According to r2SCAN, MgBeBr₄ [Cmcm, #63] has a static dielectric constant of 8.3. At the r²SCAN+rVV10 level, CsCdScTe₃ [Cmcm, #63] shows a static dielectric constant of 16.5.